pristine W(110), reaction [C6H13S]* + Hf(NMe2)4 → NMe2* + [C6H13S]Hf(NMe2)3 (Hf(NMe2)4 = tetrakis(dimethylamido)hafnium) at a full inhibitor layer of hexanethiol (bound by HexSH → C6H13S* + ½ H2; 6.1 per nm²), less one molecule per cell,, 1.48 nm² slab cell, gas phase at 10 Pa
functional: transition-state theory on optB88-vdW//r²SCAN+rVV10
remark: not checked against measurements; from a constrained structure, not a true saddle; the final products' energy is unknown; the reference layer relaxed to a lower form; with estimated vibrations
lg(r$_{net}$ / s⁻¹) per site, competing pathways excluded, T = 150 °C: -79.2
lg(r$_{net}$ / s⁻¹) per site, competing pathways excluded, T = 250 °C: -65.4
lg(r$_{net}$ / s⁻¹) per site, competing pathways excluded, T = 350 °C: -55.9